First-principles data

Task: estimate the DFT-PBEsol result for MgTi2Ir2 (P4/mbm).
Answer: lowest q = 0 optical phonon frequency ν$_{opt}$ (minus sign if imaginary) 57.72 cm⁻¹

Q: What does DFT-PBEsol give for TaIr2Ga (I4/mmm)?
A: The lowest q = 0 optical phonon frequency ν$_{opt}$ (minus sign if imaginary) is 111.5 cm⁻¹.

Q: What does DFT-PBEsol give for Cr$_{4}$InAlC$_{2}$ (P$\bar{6}$m2)?
A: The lowest q = 0 optical phonon frequency ν$_{opt}$ (minus sign if imaginary) is 80.21 cm⁻¹.

Task: estimate the Stillinger-Weber (force field) result for CdHg4SSe4 (I-4m2).
Answer: lowest q = 0 optical phonon frequency ν$_{opt}$ (minus sign if imaginary) 39.01 cm⁻¹

Task: estimate the DFT-PBEsol result for LaPtPdGa$_{2}$ (P4/nmm).
Answer: lowest q = 0 optical phonon frequency ν$_{opt}$ (minus sign if imaginary) 54.36 cm⁻¹

Q: What does DFT-PBEsol give for Sc$_{2}$Pd$_{2}$Sn (R$\bar{3}$m)?
A: The lowest q = 0 optical phonon frequency ν$_{opt}$ (minus sign if imaginary) is 78.08 cm⁻¹.

Task: estimate the MACE-MPA-0 (machine-learned potential) result for K2AgAuTe2 (P-6m2).
Answer: lowest q = 0 optical phonon frequency ν$_{opt}$ (minus sign if imaginary) 24.52 cm⁻¹

Task: estimate the PET-OMAD-S (machine-learned potential) result for Ag$_{2}$SiTe$_{3}$ (P2$_{1}$/c).
Answer: lowest q = 0 optical phonon frequency ν$_{opt}$ (minus sign if imaginary) 30.33 cm⁻¹

Q: What does DFT-PBEsol give for Au$_{3}$Sn$_{2}$Ge$_{2}$ (C2/m) (remark: doubtful: it relaxed to a cell whose proportions differ from the given one's by over 8%)?
A: The lowest q = 0 optical phonon frequency ν$_{opt}$ (minus sign if imaginary) is 23.50 cm⁻¹.

Q: What does MEAM (force field) give for Mn$_{3}$Co$_{2}$ (C2/c)?
A: The lowest q = 0 optical phonon frequency ν$_{opt}$ (minus sign if imaginary) is 111.5 cm⁻¹.

Q: What does DFT-PBEsol give for ZrPtSi (P6$_{3}$mc)?
A: The lowest q = 0 optical phonon frequency ν$_{opt}$ (minus sign if imaginary) is 97.09 cm⁻¹.

Task: estimate the MACE-MPA-0 (machine-learned potential) result for TiTaFeCo (F$\bar{4}$3m).
Answer: lowest q = 0 optical phonon frequency ν$_{opt}$ (minus sign if imaginary) 161.9 cm⁻¹

Task: estimate the DFT-PBEsol result for Sc$_{4}$Zn$_{3}$Al (R$\bar{3}$m).
Answer: lowest q = 0 optical phonon frequency ν$_{opt}$ (minus sign if imaginary) 97.99 cm⁻¹

Q: What does DFT-PBEsol give for MnFe$_{2}$Ni (P$\bar{6}$m2) (remark: doubtful)?
A: The lowest q = 0 optical phonon frequency ν$_{opt}$ (minus sign if imaginary) is 129.1 cm⁻¹.

Task: estimate the PET-MAD-S 1.6 (machine-learned potential) result for Sc$_{3}$TaNb$_{2}$C$_{6}$ (C2/m).
Answer: lowest q = 0 optical phonon frequency ν$_{opt}$ (minus sign if imaginary) 127.8 cm⁻¹

Q: What does DFT-PBEsol give for Cd$_{2}$Zn$_{3}$S$_{2}$Se$_{3}$ (Imm2)?
A: The lowest q = 0 optical phonon frequency ν$_{opt}$ (minus sign if imaginary) is 34.27 cm⁻¹.

Q: What does DFT-PBEsol give for HfCoSi$_{3}$ (Cmmm)?
A: The lowest q = 0 optical phonon frequency ν$_{opt}$ (minus sign if imaginary) is 76.58 cm⁻¹.

Task: estimate the DFT (r2SCAN) result for NbNi$_{8}$ (I4/mmm) (remark: doubtful).
Answer: lowest q = 0 optical phonon frequency ν$_{opt}$ (minus sign if imaginary) 164.6 cm⁻¹

Task: estimate the PET-OMat-S (machine-learned potential) result for MgScHfFe (P4mm).
Answer: lowest q = 0 optical phonon frequency ν$_{opt}$ (minus sign if imaginary) 89.35 cm⁻¹

Task: estimate the DFT-PBEsol result for Mn$_{6}$FeCo$_{5}$ (Immm).
Answer: lowest q = 0 optical phonon frequency ν$_{opt}$ (minus sign if imaginary) 149.9 cm⁻¹

Task: estimate the DFT-PBEsol result for Pt6Zn8Al (R-3).
Answer: lowest q = 0 optical phonon frequency ν$_{opt}$ (minus sign if imaginary) 36.16 cm⁻¹

Task: estimate the PET-OMat-S (machine-learned potential) result for Ca$_{2}$SnTe$_{3}$ (P$\bar{3}$m1).
Answer: lowest q = 0 optical phonon frequency ν$_{opt}$ (minus sign if imaginary) 53.24 cm⁻¹

Task: estimate the DFT-PBEsol result for Na$_{5}$H$_{4}$F (C2/m).
Answer: lowest q = 0 optical phonon frequency ν$_{opt}$ (minus sign if imaginary) 119.1 cm⁻¹

Task: estimate the PET-OMAD-S (machine-learned potential) result for In4AlP2As3 (Cm).
Answer: lowest q = 0 optical phonon frequency ν$_{opt}$ (minus sign if imaginary) 45.72 cm⁻¹

Task: estimate the DFT-PBEsol result for Mn$_{2}$ZrGe$_{2}$ (I4/mmm).
Answer: lowest q = 0 optical phonon frequency ν$_{opt}$ (minus sign if imaginary) 140.1 cm⁻¹

Q: What does PET-OMAD-S (machine-learned potential) give for WMo$_{3}$Ru$_{4}$ (P$\bar{6}$m2)?
A: The lowest q = 0 optical phonon frequency ν$_{opt}$ (minus sign if imaginary) is 46.40 cm⁻¹.

Q: What does DFT-PBEsol give for Mn$_{4}$GeS$_{8}$ (F$\bar{4}$3m)?
A: The lowest q = 0 optical phonon frequency ν$_{opt}$ (minus sign if imaginary) is 132.2 cm⁻¹.

Q: What does DFT-PBEsol give for Hf4MnRh3 (P4/mmm)?
A: The lowest q = 0 optical phonon frequency ν$_{opt}$ (minus sign if imaginary) is 50.11 cm⁻¹.

Task: estimate the MACE-MPA-0 (machine-learned potential) result for La$_{3}$Ni$_{2}$Si$_{3}$ (Cmcm).
Answer: lowest q = 0 optical phonon frequency ν$_{opt}$ (minus sign if imaginary) 40.28 cm⁻¹

Q: What does MEAM (force field) give for PdNi$_{6}$ (R$\bar{3}$m)?
A: The lowest q = 0 optical phonon frequency ν$_{opt}$ (minus sign if imaginary) is 60.37 cm⁻¹.

Task: estimate the PET-MAD-S 1.6 (machine-learned potential) result for CsThS$_{2}$F (P2$_{1}$/m).
Answer: lowest q = 0 optical phonon frequency ν$_{opt}$ (minus sign if imaginary) 23.94 cm⁻¹

Task: estimate the MACE-MPA-0 (machine-learned potential) result for LaYSbO$_{2}$ (I4mm).
Answer: lowest q = 0 optical phonon frequency ν$_{opt}$ (minus sign if imaginary) 52.49 cm⁻¹